DFT results

compound & system & functional & d_min(N_ads-W_surf) [Å] \\
\hline
HNEt2 adsorbed on bare W(110) & associative (non-dissociative) adsorption at 0.88 nm⁻² & rev-vdW-DF2 & 2.33 \\